Calculated properties

compound	system	method	remark	charge state stable throughout the bandgap of 4H-SiC [e]
regular Si atom (as a self-trapping site) near the interface of SiO2 on the polar faces of 4H-SiC (model 3)	1.9 Å into amorphous SiO2 from interface 2 (C face, (000-1), of 4H-SiC), site bonded to 4 O	HISS	one site in one model; shallow levels aren't counted	0.00